{"formula": "slab model of the orthorhombic Pca21 ZrO2 (101) surface (free-standing, 8 cation layers)", "case": "polar axis along c, 3 O replaced by NH on each surface per 37 Å² cell", "xc": "HSE06 on r²SCAN+rVV10 geometries", "remark": "not checked against measurements", "energy of the crystal that it was cut from relative to the bulk monoclinic (P21/c) phase [meV per cation]": 62.7}
{"formula": "a free-standing (100) film of 8 cation layers cut from tetragonal (P42/nmc) Hf0.5Zr0.5O2", "case": "indexed on a 3.6 × 3.6 × 5.2 Å cell, Hf and Zr in alternate planes, with 1 × (3 O replaced by 2 N) on each face per 37 Å² cell", "xc": "HSE06 on r²SCAN+rVV10 geometries", "remark": "not checked against measurements", "energy of the crystal that it was cut from relative to the bulk monoclinic (P21/c) phase [meV per cation]": 124.3}
{"formula": "slab model of the orthorhombic Pca21 HfO2 (111) surface (free-standing, 2 cation layers)", "case": "P ∥ c, 4 × (O → 2 F) per face, 45 Å² cell", "xc": "LDA on r²SCAN+rVV10 geometries", "remark": "not checked against measurements", "energy of the crystal that it was cut from relative to the bulk monoclinic (P21/c) phase [meV per cation]": 48.6}